Calculated properties

r2SCAN+rVV10 run on otherwise H-covered Si(111), band of the bend of SiH bonded to three Si (2 modes per cell) at the reacting site after the step SiH2Cl2(g) → SiH2Cl* + Cl* (at two neighbouring top atoms (bare Si and bare Si)), 1.2 nm² cell (remark: the product may have lower forms) finished: intensity-weighted mean harmonic frequency = 626 cm-1, harmonic wavenumber after deuteration (H → D) = 466 cm-1
rev-vdW-DF2 run on a-SiO2 with 4.1 surface OH sites per nm², band of the Mo-Cl stretch of Cl bonded to Mo (one mode per cell) at the reacting site after the step O-H* + O-MoCl4* → (O)2MoCl3* + HCl (earlier: MoCl5 binds at O-H and loses Cl as HCl), 1.5 nm² cell (remark: such values missed their lab check in r2SCAN+rVV10; one small patch, and a learned potential made the glass; another conformer than in r2SCAN+rVV10; the product may have lower forms; less sure, as it couples to atoms that were held) finished: vibrational frequency in the harmonic approximation = 384 cm-1
r2SCAN+rVV10 run on adsorbate-free Ru(0001), band of the antisymmetric C-H stretch of CH3 bonded to Si (3 modes per cell) at the reacting site after the step SiMe3* → SiMe2* + Me* (earlier: SiMe3(NMe2) dissociates at its bond to NMe2), 1.0 nm² cell (remark: such values missed their lab check in r2SCAN+rVV10; the product may have lower forms) finished: intensity-weighted mean harmonic frequency = 3092 cm-1, anharmonic frequency (Morse estimate) = 2963 cm-1, harmonic wavenumber after deuteration (H → D) = 2288 cm-1
rev-vdW-DF2 run on a-InGaZnO4 with 6.9 surface OH sites per nm², band of the Ga-O stretch of OH bonded to Ga (the higher in wavenumber of 2 such; one mode per cell) at the reacting site before the step O-H* + AlMe3 → O-AlMe2* + CH4, 1.2 nm² cell (remark: such values missed their lab check in r2SCAN+rVV10; one small patch, and a learned potential made the glass) finished: vibrational frequency in the harmonic approximation = 641 cm-1
HSE06 at r2SCAN's lattice run on zinc-blende indium monophosphide, Si_In-C_P, charge 0, C3v symmetry, local vibrational mode: the 3rd highest of 6 found about its light atoms, 2-fold degenerate (remark: further local modes may be missing) finished: harmonic frequency calculated in the 64-atom host supercell with one k-point = 374 cm-1
r2SCAN+rVV10 run on H-passivated Ge(100)-2×1 surface made up of H–Ge–Ge–H dimers, band of the rock of CH3 bonded to C (mixed with the rock of CH3 bonded to N; C-C stretch of CH3 bonded to C; the highest in wavenumber of 3 such; 2 modes per cell) at the reacting site after the step Ge-H* + Hf(NEtMe)4 → Ge-Hf(NEtMe)3* + HNEtMe, 1.3 nm² cell (remark: the product may have lower forms) finished: intensity-weighted mean harmonic frequency = 1089 cm-1
rev-vdW-DF2 run on β-Si3N4(10-10) with NH2 and NH coverages of 4.5 and 4.5 nm⁻², band of the antisymmetric N-H stretch of weakly hydrogen-bonded NH2 bonded to Si (one mode per cell) at the reacting site after the step N-H* + HfCl4 → N-HfCl3* + HCl, 1.3 nm² cell (remark: such values missed their lab check in r2SCAN+rVV10; the product may have lower forms) finished: vibrational frequency in the harmonic approximation = 3398 cm-1
HSE06 at r2SCAN's lattice run on monoclinic HfO2 (P21/c), Mg on Hf's site next to S on O's site, charge +4, at a 3-fold site of O, C1 symmetry, local vibrational mode: the 2nd highest of 2 (remark: its lab check passed, but had no case like this) finished: vibrational frequency in the harmonic approximation = 1034 cm-1